Computed values

LaCuSiS4 [Ama2]
functional: HSE06
calculated band gap: 2.7 eV

Rb2NiPdF6 [Pmma]
functional: r2SCAN+U
net magnetization: 0.0 μB/atom